Simulation summary

According to PBEsol, Sr4Zn2SiSb3 (Cm) has an energy of formation of -0.68 eV/atom.
At the r2SCAN level, hexagonal AuBaGe (P6₃/mmc, hexagonal) shows an energy of formation of -0.72 eV/atom.